First-principles data

## GaScO<sub>3</sub> in P6<sub>3</sub>/mmc
PBEsol results
length of lattice vector a: 3.289 Å
cell length c: 11.73 Å
D<sub>calc</sub>: 4.914 g/cc
nearest-neighbor distance averaged over all atoms: 1.968 Å
minimum first-shell distance around Ga: 1.899 Å
first-shell Ga bond distance (max.): 1.953 Å